Simulation summary

SevenNet-0 (machine-learned potential) run on YFeNi3Pt (P-6m2) (remark: doubtful: the cell and its end members may not have kept one structure) finished: mixing energy relative to YFeNi4 and YFePt4 in the P-6m2 structure = -33.38 meV per atom
SevenNet-0 (machine-learned potential) run on YFeNiPt3 (P-6m2) (remark: doubtful: the cell and its end members may not have kept one structure) finished: mixing energy relative to YFeNi4 and YFePt4 in the P-6m2 structure = -43.45 meV per atom